DFT results

| crystal | space group | case | theory | remark | electron affinity [eV] |
|---|---|---|---|---|---|
| MgPbSnSe3 | P3m1 | (11-20) surface, 10.3 Å film | HSE06 | - | 3.63 |
| Ba2Ta2O7 | C2/m | (110) surface, 12.4 Å film | LDA | - | 2.55 |
| tetragonal CsNaHgTe₂ | I-4m2 | (100)-oriented surface, 7.1 Å film | HSE06 | - | 3.29 |
| tetragonal NaHgPS₄ | I-4 | (100)-oriented surface, 12.7 Å film | LDA | doubtful: the cells may differ in a second way, such as a distortion that only some of them made, so their differences needn't come from the stated change | 3.37 |
| monoclinic KFeCl₄ | P2₁/c | (001)-oriented surface, 9.7 Å film | PBEsol | - | 5.81 |
| orthorhombic CaY₂Se₄ | Imma | (110)-oriented surface, 14.5 Å film | HSEsol+SOC | - | 3.48 |
| rhombohedral HgAsP | R3m | (11-20)-oriented surface, 5.2 Å film | optB88-vdW | - | 3.98 |
| MgGeF4 | P1 | sheet, 1 layer | LDA | - | 1.93 |